DLPNO-CCSD(T)/CBS//B3LYP-D4 plus ωB97M-V/SMD solvation predicts that HF attack on cluster-modeled low-k organosilicate (Si(OH)F<sub>2</sub>-CH<sub>3</sub>) in water with Si-C bond rupture (3 further explicit waters, etchant at 1 mol/L, associative path) (remark: this method missed its lab check) has a Gibbs free energy change from the separated reactants to the product complex at 25 °C of -70.1 kJ mol⁻¹.
DLPNO-CCSD(T)/CBS//B3LYP-D4 plus ωB97M-V/SMD solvation predicts that the aqueous cleavage of the Si-H bond of Si(CH3)3-H (a cluster model of hydrogen-rich SiC or SiCO) by F⁻ (3 further explicit waters, etchant at 1 mol/L, associative path) (remark: this method missed its lab check) has a Gibbs free energy change from the separated reactants to the product complex at 25 °C of 6.7 kJ mol⁻¹.
ωB97M-V/C-PCM//B3LYP-D4 gives the splitting of ScF<sub>2</sub>(H<sub>2</sub>O)-OSc(OH)<sub>2</sub>(H<sub>2</sub>O) (Sc<sub>2</sub>O<sub>3</sub> model cluster) at the Sc–O bond by H<sub>2</sub>O<sub>2</sub> (its O–O bond remaining unbroken) under aqueous conditions (3 further explicit waters, etchant at 1 mol/L, a path on which the metal first binds the new group) (remark: this method missed its lab check; includes the metal's uptake of water; the metal may hold too few waters; forms with a further bridge, which can be much lower, were left out) a Gibbs free energy change from the separated reactants to the product complex at 25 °C of -99.1 kJ mol⁻¹.